Calculated properties

Within DFT (PBE), W2Ti2Si3Ge (Pm) (remark: doubtful: it includes the strain energy of another functional's geometry) is found to have a formation energy of -0.23 eV/atom.

W2MoReSe8 (P3m1, #156) was studied in LAK (remark: doubtful: it includes the strain energy of another functional's geometry), where its formation energy equals -0.39 eV/atom.

Within PBE+U, Sr4ZrMn3O12 (Cmmm, #65) is found to have a formation energy of -2.76 eV/atom.

LaNaTa2O7 (I-4m2) was studied in DFT (PBE), where its formation energy equals -2.92 eV/atom.

Within DFT-LDA, WSSe (P3m1) (remark: doubtful: it includes the strain energy of another functional's geometry) is found to have a formation energy of -0.81 eV/atom.

Ga7BN8 (Pm) was studied in r2SCAN meta-GGA, where its formation energy equals -0.64 eV/atom.

Within DFT (PBEsol), ordered Mg0.75Zn0.25Se (C2/m, #12) is found to have a formation energy of -1.04 eV/atom.

MnGeSeTe (R3m, #160) was studied in MACE-MPA-0 (machine-learned potential) (remark: not the ground state), where its formation energy equals -0.20 eV/atom.

Within PET-OMAD-S (machine-learned potential), WSiC2 (Cm, #8) is found to have a formation energy of 0.31 eV/atom.

Within rev-vdW-DF2, WMoSe2Te2 (P-6m2, #187) is found to have a formation energy of -0.37 eV/atom.

Within DFT (PBE), Zn2HfSnO6 (R3, #146) (remark: doubtful: it includes the strain energy of another functional's geometry) is found to have a formation energy of -2.03 eV/atom.

Mg2GeSiN4 (P2_1, #4) was studied in PET-OMAD-S (machine-learned potential), where its formation energy equals -1.00 eV/atom.

Within PET-MAD-S 1.6 (machine-learned potential), In4TeSe2S (P3m1, #156) (P3m1 ordering, 12% unlike pairs) (remark: doubtful: it includes the strain energy of another functional's geometry) is found to have a formation energy of -0.62 eV/atom.

CaMgAsBr (Pmm2, #25) was studied in MS2, where its formation energy equals -1.10 eV/atom.

Co3Cu (P-6m2) was studied in BLYP (remark: doubtful: it includes the strain energy of another functional's geometry), where its formation energy equals 0.14 eV/atom.

Within r2SCAN meta-GGA, Cd2CrGe2 (Imm2, #44) (remark: doubtful: it includes the strain energy of another functional's geometry) is found to have a formation energy of 0.30 eV/atom.